Calculations on Na2BiAcF8 (Pmmm) with r2SCAN meta-GGA yield a hole effective mass along a of 1.5 m_e and a b-axis hole effective mass of 3.2 m_e. With r2SCAN+U, we obtain for Li2VWO6 (P1) a m* of holes at 3° from the a-axis of 3.3 m_e and an effective mass of holes at 15° to the ac-plane normal of 20 m_e.